DFT results

r2SCAN+U predicts that manganese titanium oxide (Mn$_2$TiO$_6$) (P$\bar{3}$1m) (at 600 kelvin) has a lattice thermal conductivity along the a axis within a single 100 nm grain of 6.0 W/m-K, a lattice thermal conductivity along the b axis within a single 100 nm grain of 6.0 W/m-K and a c-axis lattice thermal conductivity of a single 100 nm grain of 5.2 W/m-K.
r2SCAN and HSE06 gives CuS2O7 (P-1) a total (electronic + ionic) dielectric constant of 5.2.
r2SCAN+SOC predicts that negative charge carriers (e⁻) in Ba$_2$Bi$_2$O$_2$Se$_3$ (C2/m) (remark: The undoped crystal's own electrons and holes change the coefficient by 10 μV/K or more up to 10¹⁸ per cm³ at 900 K, and the second set's often at heavier doping and lower temperature too. Those values hang on the gap, and on giving electrons and holes the same relaxation time. r2SCAN usually makes a gap too narrow. HSE06 gives these bands a gap of 1.42 eV) has a thermoelectric power (TEP) at 300 K with doping of 1e+18 per cubic centimetre of -571 μV/K, a thermoelectric power (TEP) at 300 K with doping of 1e+19 per cubic centimetre of -373 μV/K, a thermoelectric power (TEP) at 300 K with doping of 1e+20 per cubic centimetre of -179 μV/K and a thermoelectric power (TEP) at 300 K with doping of 1e+21 per cubic centimetre of -24 μV/K.
r2SCAN+rVV10 gives tin sulfide (SnS) (P$\bar{1}$) a mass-specific isochoric heat capacity at 298 K of 0.314 J/(g K).